According to r2SCAN ΔSCF on r2SCAN+rVV10 geometries, a Ni atom (bonded to 4 C, and to 2 Al and 2 Ru of the surface) of intact adsorbed NiCp2 on clean RuAl(110) (adsorption density 1.00 nm⁻²) (remark: its lab check passed, but had no case like this; partly dissociated, with a bond stretched by over 18%; its calibration, in a metal, may not carry over; less sure for a transition metal in a compound) has a BE(Ni 2p3/2) relative to the Fermi edge with single-line experimental calibration of 852.49 eV.

At the RPBE ΔSCF on r2SCAN+rVV10 geometries level, a surface Ni atom (bonded to H and 4 Si, and to Si of the adsorbate; 0.2 Å above the adsorbate-free surface's top heavy atom) beside intact adsorbed SiH3(NEt2) on clean (010) face of orthorhombic NiSi (Pnma, shortest axis b) (adsorption density 0.89 nm⁻²) (remark: its lab check passed, but had no case like this; the thin slab distorts; the surface is metastable, as it has a lower form; its calibration, in a metal, may not carry over) shows a BE(Ni 2p3/2) relative to the Fermi edge with single-line experimental calibration of 853.70 eV.

At the PBEsol ΔSCF on r2SCAN+rVV10 geometries level, a Ni atom (in C5H5Ni; bonded to 2 C, and to 3 N of the surface) of the adsorbed product of the step N-H* + NiCp2 → N-Ni(C5H5)* + CpH on β-Si3N4(0001) with 6.0 NH2 and 6.0 NH per nm² (coverage 0.67 per nm²) (remark: its lab check passed, but had no case like this; its calibration, in a metal, may not carry over; the product may have lower forms; less sure, as electrons probably drifted into a level that the hole pulls down; functionals disagree widely; less sure for a transition metal in a compound) shows a Ni 2p3/2 core-level binding energy (CLBE, from the surface's pre-adsorption vacuum level, aligned to one measured peak) of 856.84 eV.

According to r2SCAN ΔSCF on r2SCAN+rVV10 geometries, a Ni atom (bonded to 4 C, and to 3 Cu of the surface) of intact adsorbed Ni(CO)4 on bare Cu(111) slab (adsorption density 1.14 nm⁻²) (remark: its lab check passed, but had no case like this; its calibration, in a metal, may not carry over; less sure for a transition metal in a compound) has a BE(Ni 2p3/2) relative to the Fermi edge with single-line experimental calibration of 854.27 eV.